With r2SCAN, we obtain for LuFe5Al7 (Imm2, #44) a maximum local magnetic moment of 2.67 Bohr magnetons, a saturation magnetization of 0.65 T, a magnitude of the spin polarization at the Fermi level of 20 % and a min(E_non-FM) − E_FM of 18 meV per magnetic atom.

With HSE06+D3, we obtain for Pb2AsO3Cl (R3, #146) a ΔE_f of -1.18 eV/atom.

With r2SCAN, we obtain for Rh3Pb2Bi (P-62m, #189) an atomic volume of 21.1 A^3/atom.

Calculations on NaBiHf2O6 (Pmc21, #26) with DD-RSH-CAM with spin-orbit coupling yield a calculated DD-RSH-CAM minimum direct gap minus fundamental gap of 0.07 eV.

Calculations on GdFe(NH2)6 (P-1, #2) with r²SCAN+rVV10 (remark: the magnetic order is undecided) yield a maximum local magnetic moment of 6.91 Bohr magnetons, a saturation magnetization of 0.08 T and a min(E_non-FM) − E_FM of -0.2 meV per magnetic atom.

Calculations on ScZrNi (P4/mbm) with PBE yield an atomic volume of 18.8 A^3/atom.

With r2SCAN, we obtain for CdAlGeN3 (Cc) a theoretical density of 5.80 g/cm^3, an energy above the convex hull of competing phases of -4 meV per atom and a cohesive energy (E_coh) of 4.44 eV/atom.

Calculations on Li3AuO2 (Ibam) with DD-r²SCANH with spin-orbit coupling yield a calculated band-gap energy of 2.31 eV.

With r²SCAN+D4, we obtain for GeAs (P-4) a theoretical density of 5.31 g/cm^3, an energy above the convex hull of competing phases of 87 meV per atom and a density of states at the Fermi level of 0.27 per eV per atom. Experimentally, GeAs (tetragonal high-pressure phase (distorted NaCl), quenched, I4mm) has a density of 6.1 g/cm³ (X-ray density).

With HSE06, we obtain for Li3CaAsTe (Pmc21, #26) a calculated smallest direct band-gap energy E_g,dir of 2.58 eV.

Calculations on BaAl2Ge4 (I4/mmm) with r2SCAN yield an atomic volume of 24.8 A^3/atom.

Calculations on Na2ZrS3 (C2/m, #12) with rev-vdW-DF2 yield a net spin moment of 0.00 μB per atom.

Calculations on Yb5As2Te (I4/mcm, #140) with PBE yield a net spin moment of 0.00 μB per atom.

With r2SCAN, we obtain for Pb2CuF6 (I4/mmm) a maximum local magnetic moment of 0.77 Bohr magnetons, a saturation magnetization of 0.10 T, a magnitude of the spin polarization at the Fermi level of 100 % and a min(E_non-FM) − E_FM of 0.0 meV per magnetic atom.

With HSE06, we obtain for Cs3Al2F9 (R-3m) a calculated smallest direct band-gap energy E_g,dir of 8.36 eV.

Calculations on Ca2OCl2 (P-3m1, #164) with r²SCAN+rVV10 yield a calculated band-gap energy of 4.65 eV.